Simulation summary

Task: estimate the rev-vdW-DF2//r2SCAN+rVV10 result for the reaction Si3H8(g) + H* → SiH3* + Si2H6(g) (exchange with a surface group; the two bonds swap partners) at a surface Ge atom on hydrogen-terminated Ge(110) surface (periodic surface cell, 1.36 nm²) (remark: not checked against measurements).
Answer: E_ads of the unreacted molecule (negative = bound) -0.35 eV, E(separated products) − E(separated reactants) -0.30 eV, energy of reaction from isolated reactants to adsorbed products, before any product desorbs -0.56 eV and energy needed to release the adsorbed product into the gas phase 0.26 eV

Q: What does rev-vdW-DF2//r2SCAN+rVV10 give for the etch step *AlF2 + HF(g) → *AlF2-F + H (on 1 O) (HF splitting its H-F bond) on fluorinated α-Al2O3(0001), with 5.1 terminal F and 5.1 bridging F per nm² (supercell cross-section 1.37 nm²) (remark: not checked against measurements)?
A: The adsorption energy ΔE_ads of the unreacted species (more negative = more strongly bound) is -0.74 eV.

Q: What does RPBE//r2SCAN+rVV10 give for the etch step Cl2(g) → Cl (on a further Si) + Cl (on a further Si), with the surface's Si-Si and Si-Si parted (the first reaction of Cl2 near the Ge-Si back bond of (*Si)GeCl3) on Si(111) with one H on each top Si atom (1.15 nm^2 surface supercell) (remark: not checked against measurements)?
A: The adsorption energy E_ads prior to reaction, with negative values for exothermic adsorption is 0.27 eV and the reaction energy from the separated reactants to the product is -0.11 eV.

Task: estimate the r2SCAN+rVV10 result for the etch step (*O)2SiF(OH) + HCl(g) → (*O)SiClF(OH) + *OH (HCl breaking the Si-O back bond) on α-quartz SiO2(0001) with 9.7 geminal silanols per nm² (1.44 nm² cell) (remark: not checked against measurements).
Answer: adsorption energy E_ads prior to reaction, with negative values for exothermic adsorption -0.31 eV, reaction energy from the separated reactants to the product 0.73 eV and product energy relative to the isolated reactants, at the most favourable site found 0.23 eV

Q: What does rev-vdW-DF2//r2SCAN+rVV10 give for the reaction B2H6(g) → BH3* + BH3(g) (dissociative adsorption) at the two atoms of one dimer (bare Ge and bare Ge) on H-terminated Si(001)-(2×1) except at the reaction site (periodic surface cell, 2.36 nm²) (remark: not checked against measurements)?
A: The E_ads of the unreacted molecule (negative = bound) is -0.34 eV and the E(separated products) − E(separated reactants) is 0.67 eV.

Q: What does HSE06-D3(BJ)//r2SCAN+rVV10 give for the reaction O-H* + GaEt3 → O-GaEt2* + C2H6 (first ligand exchange) on hydroxylated monoclinic HfO2(-111), with 2.3 terminal OH and 2.3 bridging OH per nm² (1.31 nm² cell) (remark: not checked against measurements)?
A: The E_ads of the unreacted molecule (negative = bound) is -1.71 eV and the energy change from the separated reactants to the separated products, at the energetically preferred site found is -2.55 eV.

Task: estimate the ωB97M-V//r2SCAN+rVV10 result for the reaction GeH4(g) + Cl* → H* + GeH3Cl(g) (exchange with a surface group; the two bonds swap partners) at a surface Sn atom next to Ge on Cl-covered Ge(001)-2×1 (periodic surface cell, 2.56 nm²) (remark: not checked against measurements).
Answer: E_ads of the unreacted molecule (negative = bound) -0.24 eV, E(separated products) − E(separated reactants) 0.12 eV, energy of reaction from isolated reactants to adsorbed products, before any product desorbs -0.23 eV and energy needed to release the adsorbed product into the gas phase 0.34 eV

Task: estimate the HSE06-D3(BJ)//r2SCAN+rVV10 with a CCSD(T) cluster correction result for the etch step (*C)3SiH + H2O(g) → (*C)3Si(OH) + H2(g) (H2O replacing H) on H-covered 4H-SiC(0001) with one adatom bound to each topmost Si (supercell cross-section 0.98 nm²) (remark: not checked against measurements; on the hexagonally stacked one of this polytype's two terraces).
Answer: adsorption energy ΔE_ads of the unreacted species (more negative = more strongly bound) -0.10 eV, net energy change from isolated reactants to isolated products -0.90 eV, ΔE_rxn from isolated reactants to adsorbed products (before desorption) -0.95 eV and energy required to desorb the volatile reaction product 0.06 eV

Q: What does r2SCAN+rVV10 give for the reaction N2H4 → NHNH2* + H* (dissociative adsorption) on uncovered Rh(111) surface (periodic surface cell, 0.99 nm²) (remark: not checked against measurements; r2SCAN+rVV10's magnetism here may be an artefact)?
A: The E_ads of the unreacted molecule (negative = bound) is -1.72 eV, the reaction energy relative to the separated reactants is -1.68 eV and the energy change from the separated reactants to the product, at the best site located is -2.19 eV.

Q: What does r2SCAN+rVV10 give for the reaction AsH3(g) + H* → AsH2* + H2(g) (exchange with a surface group; the molecule's H atom bonds to the surface group's H atom, and the rest of the molecule stays on the surface) at a surface P atom on InP(001)-2×2:H (a single H on every dimer, surface cell of 1.39 nm²) (remark: not checked against measurements)?
A: The E_ads of the unreacted molecule (negative = bound) is -0.35 eV, the E(separated products) − E(separated reactants) is 0.39 eV, the energy of reaction from isolated reactants to adsorbed products, before any product desorbs is 0.31 eV and the energy needed to release the adsorbed product into the gas phase is 0.08 eV.

Task: estimate the HSE06-D3(BJ)//r2SCAN+rVV10 result for the etch step (*N)SiF3 + COF2(g) → *N(COF) + SiF4(g) (COF2 breaking the last Si-N back bond; once the site has reacted with 2 HF) on a-Si3N4 (4.3 F nm⁻², 4.3 NH nm⁻²) (initial coordination shell of the reacting Si: 3 F at 1.57, 1.58 and 1.58 Å plus 1 N at 1.67 Å, scissile bond 1.67 Å, supercell area 1.16 nm²) (remark: not checked against measurements; one patch of a glass that a learned potential made; one site of one small amorphous model; the surface is metastable, as it has a lower form).
Answer: adsorption energy ΔE_ads of the unreacted species (more negative = more strongly bound) -0.41 eV and rxn energy (sep. reactants → sep. products, best site found) -0.87 eV

Q: What does ωB97M-V//r2SCAN+rVV10 give for the reaction O-InMe2* + H2O → O-InMe(OH)* + CH4 (co-reactant's ligand exchange; following O-H* + InMe3 → O-InMe2* + CH4; the grafted In is bonded to one O and one OH of the surface) on hydroxylated rutile SnO2(110), with 4.7 terminal OH and 4.7 bridging OH per nm² (1.29 nm² cell) (remark: not checked against measurements; sensitive to the slab's thickness)?
A: The E_ads of the unreacted molecule (negative = bound) is -0.69 eV, the E(separated products) − E(separated reactants) is -0.92 eV, the energy of reaction from isolated reactants to adsorbed products, before any product desorbs is -1.09 eV and the energy needed to release the adsorbed product into the gas phase is 0.16 eV.

Q: What does r2SCAN+rVV10 give for the ligand transfer F* + Si(CH3)4 → CH3* + SiF(CH3)3, which hands CH3 to a top Ga atom (originally bonded to 5 F) on GaF3(01-12) at its fivefold site (2.01 nm² cell) (remark: not checked against measurements)?
A: The adsorption energy E_ads prior to reaction, with negative values for exothermic adsorption is -1.10 eV, the energy of reaction between the separated reactants and the separated products is -0.08 eV, the energy of reaction from the isolated reactants to the adsorbed products, without desorption is -1.63 eV and the energy of the desorbed gaseous product relative to its adsorbed state is 1.55 eV.

Q: What does r2SCAN+rVV10 give for the reaction H2 → H* + H* (dissociative adsorption) on Ru(0001) with a 0.25 ML p(2×2) O overlayer in hcp hollow sites (periodic surface cell, 1.01 nm²) (remark: not checked against measurements)?
A: The E_ads of the unreacted molecule (negative = bound) is -0.70 eV, the reaction energy relative to the separated reactants is -0.73 eV and the energy change from the separated reactants to the product, at the best site located is -0.87 eV.

Q: What does RPBE//r2SCAN+rVV10 give for the ligand transfer F* + SnCl4 → Cl* + SnFCl3, which hands Cl to a top Ga atom (originally bonded to 3 F and 2 O) on fluorinated β-Ga2O3(010), with 11.6 F per nm² (1.37 nm² cell) (remark: not checked against measurements; the surface is metastable, as it has a lower form)?
A: The adsorption energy E_ads prior to reaction, with negative values for exothermic adsorption is 0.14 eV, the energy of reaction between the separated reactants and the separated products is 0.08 eV, the energy of reaction from the isolated reactants to the adsorbed products, without desorption is 0.17 eV and the energy of the desorbed gaseous product relative to its adsorbed state is -0.09 eV.

Q: What does RPBE//r2SCAN+rVV10 give for the etch step CCl4(g) → CCl (on 1 Ir) + Cl (on 1 Ir) + 2 Cl (each on 3 Ir) (CCl4 breaking its C-Cl bond) on bare Ir(111) (1.02 nm² cell) (remark: not checked against measurements)?
A: The adsorption energy E_ads prior to reaction, with negative values for exothermic adsorption is 0.93 eV and the reaction energy from the separated reactants to the product is -1.68 eV.